Calculated properties

HSE06 predicts that Cr₂Na₃S₆Zr (C2/m, No. 12) has a computed energy band gap of 0.63 eV.
GW (G0W0@HSE06) gives AgCuHgSe₄Sn (I4̄, No. 82) a computed energy band gap of 0.39 eV.
HSE06 gives CuF₆FrMn (P1̄, No. 2) a computed energy band gap of 3.50 eV.
GW (G0W0@r2SCAN) predicts that AgInS₂ (R3̄m, No. 166) has a computed energy band gap of 0.93 eV. Experimentally, AgInS2 (chalcopyrite, I-42d) has a band gap of 1.9 eV (298 K, low-temperature form).
GW (G0W0@r2SCAN) gives YAg2InO4 (P-3m1) a computed energy band gap of 2.49 eV.
HSE06 gives Ba₃O₉Pd₂Y (P6₃/mmc, No. 194) a computed energy band gap of 0.23 eV.
HSE06 gives AlF₆Zn (R3̄, No. 148) a computed energy band gap of 0.59 eV.
r2SCAN gives Ca₈N₅ (F4̄3m, No. 216) a computed energy band gap of 0.65 eV.
GW (G0W0@r2SCAN) predicts that NbNi₂ScSn₂ (R3m, No. 160) has a computed energy band gap of 0.63 eV.
GW (G0W0@r2SCAN) gives chalcopyrite CuGaS₂ a computed energy band gap of 2.16 eV. As measured, it has a band gap of 2.4 eV (chalcopyrite, direct).
r2SCAN+DMFT at 600 K with a fixed double counting, paramagnetic gives half-Heusler NiSbY (at the r²SCAN equilibrium geometry) a computed energy band gap of 0.30 eV.
HSE06 predicts that AlF₆K₂ (P3̄m1, No. 164) has a computed energy band gap of 0.62 eV.